Calculated properties

Calculations on rhombohedral barium metatitanate (space group R3m) with r2SCAN meta-GGA (remark: doubtful: it includes the strain energy of another functional's geometry) yield an energy relative to the Amm2 structure of -0.39 meV/atom.